At the r²SCAN level, Ba2 Cr1 O5 in C2/m, No. 12 shows a net magnetic moment of 0.00 μB per atom.
At the r2SCAN+D4 level, Br1 Cl1 Zr1 in P$\bar{3}$m1, No. 164 shows a net magnetic moment of 0.00 μB per atom.
At the DD-r2SCANH with spin-orbit coupling level, Cs1 In1 O2 in P6$_{3}$/mmc, No. 194 shows an excess of the least direct gap over the band gap by DD-r2SCANH of 0.00 eV.
At the PBEsol level, Si: silicon with 1 Pd and 2 H added, and 1 Si removed, in charge state −1, structure 1cf9ac shows an energy from the start of -0.65 eV.
At the r2SCAN+rVV10 level, In2 Li1 Nb1 O6 in R3, No. 146 shows a calculated least direct gap of 3.44 eV.
At the r²SCAN level, Cs2 Si1 Te3 in C2/m, No. 12 shows a volume of 46.1 Å³ per atom.
At the vdW-DF3-opt2 level, N2 O4 Ta2 Th1 in C2/m, No. 12 shows a volume of 13.7 Å³ per atom.
At the GGA-PBEsol level, a 1-µm-thick In$_{2}$AsP layer doped at 2 × 10¹⁵ cm⁻³ shows an energy above the binaries of 5.9 meV per atom.
At the HSE level, Bi1 Ca2 O6 Tl1 in R3, No. 146 shows a calculated band gap of 1.79 eV.
According to r²SCAN, Co3 Gd1 in C2/m, No. 12 has a formation energy of -0.08 eV per atom.
According to DFT-LDA, Ir1 La1 Sb1 in Pnma, No. 62 (compare: mixture) has a volume in LDA of 22.17 Å³ per atom and a formation energy in LDA of -0.879 eV per atom.
According to r2SCAN+rVV10, the (0001) face of Al2 Li1 Na1 Pt2 in P$\bar{3}$m1, No. 164 has a work function of 2.70 eV.